Calculated properties

* rhombohedral GaAlPSb [R3m, No. 160]: r²SCAN (remark: doubtful) conduction-band effective mass 0.29 m₀